With rSCAN, we obtain for RbClF in I4/mmm (remark: doubtful) a harmonic average of the effective mass of holes over crystal directions of 4.008 m₀.
With TASK, we obtain for a two-dimensional (2D) nanosheet of monoclinic ZrSnS₄ in C2/m, no. 12 (1L nanosheet) a harmonic average of the effective mass of holes over crystal directions of 0.415 m₀.